Simulation summary

| crystal | space group | method | result |
|---|---|---|---|
| Sc2Ni12As7 | #174 | r2SCAN meta-GGA | As 4p PDOS per atom integrated over occupied states 3.9; mean energy of the filled arsenic 4p states measured from the Fermi level -5.18 eV |
| ScFe6Ge6 | #63 | r2SCAN meta-GGA | Sc 3d PDOS per atom integrated over occupied states 2.1; mean energy of the filled scandium 3d states measured from the Fermi level -2.57 eV; Fe 3d PDOS per atom integrated over occupied states 6.8; mean energy of the filled iron 3d states measured from the Fermi level -2.97 eV; Ge 4s PDOS per atom integrated over occupied states 1.5; mean energy of the filled germanium 4s states measured from the Fermi level -9.44 eV |
| Cs2KTlF6 | #12 | r2SCAN meta-GGA | Tl 6p PDOS per atom integrated over occupied states 0.6; centroid of the occupied Tl 6p PDOS (E_VBM = 0) -2.25 eV; F 2p PDOS per atom integrated over occupied states 5.7; centroid of the occupied F 2p PDOS (E_VBM = 0) -1.00 eV |
| Fe3RhAs8 | #10 | r2SCAN meta-GGA | As 4p PDOS per atom integrated over occupied states 3.4; mean energy of the filled arsenic 4p states measured from the Fermi level -3.92 eV |
| Cd2NpI8 | #12 | r2SCAN+rVV10 | Cd 4d PDOS per atom integrated over occupied states 10; centroid of the occupied Cd 4d PDOS (E_VBM = 0) -8.08 eV; Np 6d PDOS per atom integrated over occupied states 2.3; Np 5f PDOS per atom integrated over occupied states 4.0; centroid of the occupied Np 5f PDOS (E_VBM = 0) -1.27 eV; I 5p PDOS per atom integrated over occupied states 5.3 |
| TaRh6Pt5 | #65 | r2SCAN meta-GGA | Ta 5d PDOS per atom integrated over occupied states 3.7; mean energy of the filled tantalum 5d states measured from the Fermi level -3.56 eV; Rh 4d PDOS per atom integrated over occupied states 8.2; mean energy of the filled rhodium 4d states measured from the Fermi level -2.81 eV; Pt 5d PDOS per atom integrated over occupied states 8.8; mean energy of the filled platinum 5d states measured from the Fermi level -3.82 eV |
| Pb6LaO7Br | #63 | r2SCAN+rVV10 | La 4f PDOS per atom integrated over occupied states 0.2; centroid of the occupied La 4f PDOS (E_VBM = 0) -1.78 eV; O 2p PDOS per atom integrated over occupied states 4.9; centroid of the occupied O 2p PDOS (E_VBM = 0) -2.30 eV; Br 4p PDOS per atom integrated over occupied states 5.5; centroid of the occupied Br 4p PDOS (E_VBM = 0) -1.85 eV |
| Pd8Pt2Ge | C2/m | r2SCAN meta-GGA | Ge 4p PDOS per atom integrated over occupied states 2.5; mean energy of the filled germanium 4p states measured from the Fermi level -4.42 eV |
| V2W4Mo3 | #164 | r2SCAN meta-GGA | V 3d PDOS per atom integrated over occupied states 3.9; mean energy of the filled vanadium 3d states measured from the Fermi level -1.84 eV; W 5d PDOS per atom integrated over occupied states 4.9; mean energy of the filled tungsten 5d states measured from the Fermi level -2.66 eV; Mo 4d PDOS per atom integrated over occupied states 5.2; mean energy of the filled molybdenum 4d states measured from the Fermi level -2.86 eV |
| Mg2PdSn | #194 | r2SCAN meta-GGA | Pd 4d PDOS per atom integrated over occupied states 9.5; mean energy of the filled palladium 4d states measured from the Fermi level -4.03 eV; Sn 5s PDOS per atom integrated over occupied states 1.6; mean energy of the filled tin 5s states measured from the Fermi level -8.13 eV; Sn 5p PDOS per atom integrated over occupied states 3.6; mean energy of the filled tin 5p states measured from the Fermi level -3.31 eV |
| C6H8Be2F6N4 | #15 | r2SCAN+rVV10 | F 2p PDOS per atom integrated over occupied states 5.6; centroid of the occupied F 2p PDOS (E_VBM = 0) -3.86 eV |
| V4AlC2S | #187 | r2SCAN meta-GGA | V 3d PDOS per atom integrated over occupied states 3.9; mean energy of the filled vanadium 3d states measured from the Fermi level -2.95 eV; Al 3p PDOS per atom integrated over occupied states 2.3; mean energy of the filled aluminum 3p states measured from the Fermi level -3.31 eV; C 2p PDOS per atom integrated over occupied states 3.3; mean energy of the filled carbon 2p states measured from the Fermi level -4.73 eV |
| C18H16FNO | #4 | r2SCAN+rVV10 | C 2p PDOS per atom integrated over occupied states 2.8; centroid of the occupied C 2p PDOS (E_VBM = 0) -4.71 eV; H 1s PDOS per atom integrated over occupied states 0.7; centroid of the occupied H 1s PDOS (E_VBM = 0) -5.50 eV; O 2p PDOS per atom integrated over occupied states 4.3; centroid of the occupied O 2p PDOS (E_VBM = 0) -3.90 eV |
| In12Ga6Bi | P-1 | r2SCAN meta-GGA | Ga 4p PDOS per atom integrated over occupied states 2.0; mean energy of the filled gallium 4p states measured from the Fermi level -3.49 eV; Bi 6s PDOS per atom integrated over occupied states 1.7; mean energy of the filled bismuth 6s states measured from the Fermi level -10.73 eV; Bi 6p PDOS per atom integrated over occupied states 3.1; mean energy of the filled bismuth 6p states measured from the Fermi level -2.66 eV |
| LaPt2Ge2 | P21/c | r2SCAN meta-GGA | Ge 4s PDOS per atom integrated over occupied states 1.4; mean energy of the filled germanium 4s states measured from the Fermi level -9.12 eV; Ge 4p PDOS per atom integrated over occupied states 2.8; mean energy of the filled germanium 4p states measured from the Fermi level -3.74 eV |
| AgVAsO6 | C2/c | r2SCAN meta-GGA | As 4p PDOS per atom integrated over occupied states 1.1; centroid of the occupied As 4p PDOS (E_VBM = 0) -6.08 eV; O 2p PDOS per atom integrated over occupied states 4.9; centroid of the occupied O 2p PDOS (E_VBM = 0) -3.32 eV |
| Na2ReBr6 | #148 | r2SCAN+rVV10 | Re 5d PDOS per atom integrated over occupied states 5.1; centroid of the occupied Re 5d PDOS (E_VBM = 0) -2.78 eV; Br 4p PDOS per atom integrated over occupied states 5.4; centroid of the occupied Br 4p PDOS (E_VBM = 0) -2.23 eV |
| Tl4BiF7 | #12 | r2SCAN+rVV10 | Bi 6p PDOS per atom integrated over occupied states 1.0; centroid of the occupied Bi 6p PDOS (E_VBM = 0) -4.53 eV; F 2p PDOS per atom integrated over occupied states 5.6; centroid of the occupied F 2p PDOS (E_VBM = 0) -3.14 eV |
| Sr2Pt3Zn6 | P-62m | r2SCAN meta-GGA | Pt 5d PDOS per atom integrated over occupied states 9.5; mean energy of the filled platinum 5d states measured from the Fermi level -3.08 eV; Zn 3d PDOS per atom integrated over occupied states 10; mean energy of the filled zinc 3d states measured from the Fermi level -7.40 eV |
| AgVTe4 | #12 | r2SCAN+rVV10 | Ag 4d PDOS per atom integrated over occupied states 9.8; mean energy of the filled silver 4d states measured from the Fermi level -4.82 eV; V 3d PDOS per atom integrated over occupied states 3.8; mean energy of the filled vanadium 3d states measured from the Fermi level -1.67 eV; Te 5s PDOS per atom integrated over occupied states 1.9; mean energy of the filled tellurium 5s states measured from the Fermi level -11.47 eV |
| Zn3GaAl12 | P4/mmm | r2SCAN meta-GGA | Zn 3d PDOS per atom integrated over occupied states 9.9; mean energy of the filled zinc 3d states measured from the Fermi level -7.95 eV; Ga 4s PDOS per atom integrated over occupied states 1.1; mean energy of the filled gallium 4s states measured from the Fermi level -5.87 eV; Ga 4p PDOS per atom integrated over occupied states 2.2; mean energy of the filled gallium 4p states measured from the Fermi level -4.39 eV |
| HfTiBi4 | #97 | r2SCAN+rVV10 | Bi 6p PDOS per atom integrated over occupied states 3.3; mean energy of the filled bismuth 6p states measured from the Fermi level -3.13 eV |
| KAgH2 | #122 | r2SCAN meta-GGA | K 3p PDOS per atom integrated over occupied states 6.0; centroid of the occupied K 3p PDOS (E_VBM = 0) -14.70 eV; Ag 4d PDOS per atom integrated over occupied states 9.8; centroid of the occupied Ag 4d PDOS (E_VBM = 0) -4.04 eV; H 1s PDOS per atom integrated over occupied states 1.5; centroid of the occupied H 1s PDOS (E_VBM = 0) -3.68 eV |
| Ba2MnZrS6 | #14 | r2SCAN meta-GGA | Ba 5p PDOS per atom integrated over occupied states 6.0; mean energy of the filled barium 5p states measured from the Fermi level -11.94 eV; Mn 3d PDOS per atom integrated over occupied states 5.3; mean energy of the filled manganese 3d states measured from the Fermi level -3.50 eV; Zr 4d PDOS per atom integrated over occupied states 2.8; S 3p PDOS per atom integrated over occupied states 4.9 |